substitutional Al on an Ga site near the amorphous Al₂O₃/amorphous InGaZnO₄ interface (d = 2.2 Å from interface 1 into a-InGaZnO₄, local coordination 5 × O) was studied in HSE06 (remark: one site in one model; shallow levels aren't counted; includes a wider rearrangement of the stack), where its lowest-formation-energy charge state with the Fermi level at the valence band edge of amorphous InGaZnO₄ equals 2 e and its equilibrium defect charge in the n-type limit, EF = EC of amorphous InGaZnO₄ equals 0.00 e. Within HSE06, interstitial O near the interface of amorphous HfO2 on amorphous InGaZnO4 (0.0 Å into the amorphous HfO2 from interface 1, bonded to 2 O at charge +2, bonded to 1 Ga + 1 Hf + 1 Zn at charge -2) (remark: one site in one model; shallow levels aren't counted; includes a wider rearrangement of the stack; the defect moves or rebonds away from this site; its depth differs with its charge) is found to have a lowest-formation-energy charge state with the Fermi level at the valence band edge of amorphous InGaZnO₄ of 2 e and an equilibrium defect charge in the n-type limit, EF = EC of amorphous InGaZnO₄ of -2 e.